DFT results

Within rMS-RPBEl, intermetallic MnNi5Ag6 (Immm) (remark: doubtful: it includes the strain energy of another functional's geometry) is found to have a formation enthalpy of 0.24 eV atom⁻¹.
CuAgTlAlS4 (I-4) was studied in PET-OMat-S (machine-learned potential), where its formation enthalpy equals -0.49 eV atom⁻¹.
Within r2SCAN, CoPtNi2Al4 (P4mm) is found to have a formation enthalpy of -0.72 eV atom⁻¹.
Within PBEsol, magnesium scandium germanide (MgSc2Ge2) (P4/mbm) is found to have a formation enthalpy of -0.76 eV atom⁻¹.
Within PET-OMat-S (machine-learned potential), MnAlSi (P4/nmm) is found to have a formation enthalpy of -0.34 eV atom⁻¹.
Within r2SCAN, Ta2Nb4As3P3 (Cm) is found to have a formation enthalpy of -0.90 eV atom⁻¹.
Within PBEsol, MgHg2SeTe2 (Immm) is found to have a formation enthalpy of -0.32 eV atom⁻¹.
Within MACE-MPA-0+D3(BJ) (machine-learned potential), niobium chloride (NbCl5) (P6_3/mmc) is found to have a formation enthalpy of -1.42 eV atom⁻¹. Experimentally, NbCl5 (C2/m) has a formation enthalpy of -188 kcal/mol.
Within HSE06, strontium rhodium cobalt silicide (Sr2RhCoSi2) (P-4m2) (remark: doubtful: it includes the strain energy of another functional's geometry) is found to have a formation enthalpy of -0.59 eV atom⁻¹.
intermetallic MgZn2Bi2 (P-3m1) was studied in HSE06 (remark: doubtful: it includes the strain energy of another functional's geometry), where its formation enthalpy equals -0.05 eV atom⁻¹.
Ti5CrN6 (C2/m) was studied in PBEsol (remark: not the ground state), where its formation enthalpy equals -1.68 eV atom⁻¹.
tantalum titanium silicide (TaTiSi) (P-62m) was studied in LDA (remark: doubtful: it includes the strain energy of another functional's geometry), where its formation enthalpy equals -0.65 eV atom⁻¹.
Y5LiIn4 (P4/mmm) was studied in BLYP (remark: doubtful: it includes the strain energy of another functional's geometry), where its formation enthalpy equals -0.34 eV atom⁻¹.
ZnInGeAs3 (Cm) was studied in r2SCAN, where its formation enthalpy equals -0.26 eV atom⁻¹.
Fe2PtAgNi4 (P4/mmm) was studied in HSE06 (remark: doubtful: it includes the strain energy of another functional's geometry), where its formation enthalpy equals -0.12 eV atom⁻¹.
Within PBEsol, Ta3NbCo8Ga4 (Pm-3m) (spins ferromagnetic) is found to have a formation enthalpy of -0.38 eV atom⁻¹.